DFT results

Task: estimate the r²SCAN result for Y4MgH6 [I4/mmm] (species: Mg, start: crystal) (remark: the crystal is unstable).
Answer: reaction energy for loss of magnesium as a solid 0.14 eV per atom